Calculated properties

K2Cs2SSe (P4mm) | MS2 | formation energy -1.01 eV per atom
PbSn (P-6m2, hexagonal) | DFT (r2SCAN) | DOS within ~0.2 eV of EF 0.150 states/eV per atom | average Fermi velocity 4.013 10⁵ m/s